dielectric-dependent range-separated hybrid r2SCAN predicts that an in-layer sulfur interstitial in freestanding single-layer 2H-WS₂ biaxially compressed by 2% (remark: the same atoms are lower as another defect; a charge is only barely stable; such values missed their lab check) has a double donor level (+/2+) above E_v of 0.05 eV, a double donor level (+/2+) below E_c of 3.07 eV and an ε(+2/+1) vs. vacuum of -6.31 eV.
transition-state theory on rev-vdW-DF2//r2SCAN+rVV10 (no better than guessing on published processes) predicts that the initial uptake of bis(ethylbenzene)molybdenum after the inhibitor ethanol (100 Pa; a full layer wherever it stays) on clean Mo(110) vs. amorphous SiO₂ with 4.1 OH/nm² (gas-phase precursor at a pressure of 10 Pa) (remark: this method missed its lab check on sticking probabilities; first steps on ideal surfaces, not a film's selectivity; one patch of a glass that a learned potential made; the limits are for a further step that takes 1 s or no time; the slab has a lower form; this approach missed its lab check on selectivity; uptake on Mo(110) is rough; uptake on SiO2 is rough) has a minimum log10 ratio of the uptake rate on Mo(110) to that on SiO₂ at 150 °C of -7.5, a minimum log10 ratio of the uptake rate on Mo(110) to that on SiO₂ at 250 °C of -6.1, a minimum log10 ratio of the uptake rate on Mo(110) to that on SiO₂ at 350 °C of -5.2, an upper limit of log10(R_Mo(110)/R_SiO₂) for uptake at 150 °C of -5.1, an upper limit of log10(R_Mo(110)/R_SiO₂) for uptake at 250 °C of -1.6 and an upper limit of log10(R_Mo(110)/R_SiO₂) for uptake at 350 °C of 0.9.